[HSE06 ΔSCF on r²SCAN geometries] amorphous oxide with a metal composition of In:Ga:Zn = 2:1:1, In atom (neighbours O at 2.13, 2.20, 2.22, 2.33 and 2.34 Å; H at 1.75 Å; nearest metal Zn at 3.03 Å; 1.75 Å from the defect) at interstitial H (charge -1; as H on metal; nearest metals In at 1.8 Å, Ga at 2.6 Å, Zn at 2.7 Å, Zn at 2.7 Å and In at 2.7 Å) (remark: not checked against measurements; a learned potential made the glass; usually not the lowest form at this charge; includes a lasting rearrangement of the glass; without the cell's charged background, about 0.2 eV higher per unit of positive charge): indium 3d core-level binding energy minus its mean value in the film without defects = -0.32 eV
[r²SCAN ΔSCF on HSE06 geometries] bilayer of a-SiO2 on top of a-InGaZnO4, In atom (bonded to 5 O at 1.98 to 2.43 Å; 3.3 Å from the defect's centre; 0.7 Å into the amorphous SiO2 from the interface) at an O vacancy (charge 0; 1.3 Å into the amorphous InGaZnO4 from the interface) in a stack (remark: atoms' shifts narrowly missed their lab check; one small model of the interface; includes a wider rearrangement of the stack): In 3d core-level shift relative to the same atom in the defect-free structure = 0.50 eV